First-principles data

compound	symmetry	system	method	computed band-gap energy [eV]
Na6CSe	Pmmm	on the lattice of Na6CS	WC	0.00